First-principles data

Q: What does PET-MAD-S 1.6 (machine-learned potential) give for Cu3BiS4 (P-43m)?
A: The mean atomic volume is 20.3 Å^3/atom.

Q: What does MACE-MPA-0 (machine-learned potential) give for W2PtAl3 (R-3m)?
A: The mean atomic volume is 14.4 Å^3/atom.

Task: estimate the r2SCAN meta-GGA result for TaMoB (Cmcm).
Answer: mean atomic volume 12.8 Å^3/atom

Task: estimate the N12-SX result for Y5Sc3P8 (R-3m).
Answer: mean atomic volume 20.8 Å^3/atom

Task: estimate the PET-OMat-S (machine-learned potential) result for V2Pd5 (C2/c).
Answer: mean atomic volume 14.8 Å^3/atom

Task: estimate the CHGNet 0.3.0 (machine-learned potential) result for K2CoF6 (Fm-3m).
Answer: mean atomic volume 15.8 Å^3/atom

Q: What does r2SCAN meta-GGA give for TaCrB2 (Pm)?
A: The mean atomic volume is 9.8 Å^3/atom.

Q: What does r2SCAN meta-GGA give for Nb2C (P-3m1)?
A: The mean atomic volume is 14.1 Å^3/atom.